Simulation summary

## amorphous InGaZnO4 of low density (5.53 g/cm³), Zn atom (bonded to 4 O; 3.53 Å from the defect) at interstitial H (charge -1; as H on metal; nearest metals In at 1.9 Å, In at 2.3 Å, Ga at 3.2 Å, In at 3.2 Å and In at 3.3 Å)
LAK on r2SCAN geometries results
remark: such values missed their lab check; a learned potential made the glass; usually not the lowest form at this charge
⁶⁷Zn C_Q: 28.2 MHz